Computed values

iron boride Fe₃B₂ (P4/mbm)
functional: r²SCAN
shear modulus: 158.7 GPa
Young's modulus: 388 GPa

barium technetium oxide BaTcO₃ (Pm3̄m)
functional: GGA-PBEsol
shear modulus: 96 GPa
Young's modulus: 247 GPa

HfTiMnNiSi₂ (P31m)
functional: r2SCAN+rVV10
shear modulus: 79 GPa
Young's modulus: 198 GPa

iron uranium oxide Fe₆UO₁₂ (R3̄)
functional: r²SCAN
shear modulus: 70 GPa
Young's modulus: 187 GPa